First-principles data

cesium bismuth oxide Cs5BiO5 (space group Cm) by DFT-r2SCAN -> magnetic moment 0.00 μB per atom
lanthanum nickel boride LaNi4B4 (space group P42/n) by DFT-PBE -> magnetic moment 0.00 μB per atom